Task: estimate the r²SCAN+rVV10 result for the band of the O-H stretch of OH bonded to Hf (the 2nd highest in wavenumber of 3 such; one mode per cell) at the reacting site before the step Hf-O-H* + SiMe3(NMe2) → Hf-O-SiMe3* + HNMe2 (earlier: HfCl4 binds at O-H and loses Cl as HCl, then H2O replaces the grafted group's Cl with OH, releasing HCl (three times)) on α-cristobalite SiO2(101) with 4.9 single silanols per nm² (1.6 nm² cell) (remark: such values missed their lab check in r2SCAN+rVV10).
Answer: harm. freq. 3852 cm-1, Morse-estimated fundamental ν01 3667 cm-1 and harmonic wavenumber after deuteration (H → D) 2806 cm-1

Task: estimate the rev-vdW-DF2 result for the band of the antisymmetric N-H stretch of hydrogen-bonded NH2 bonded to Ru and Si (one mode per cell) at the reacting site after the step Ru(chd)(CO)3 → Ru(chd)(CO)2* + CO (chd = 1,3-cyclohexadiene) on β-Si₃N₄(0001) functionalized with NH₂ at 6.0/nm² and NH at 6.0/nm² (1.5 nm² surface cell) (remark: such values missed their lab check in r2SCAN+rVV10; the product may have lower forms).
Answer: harm. freq. 3367 cm-1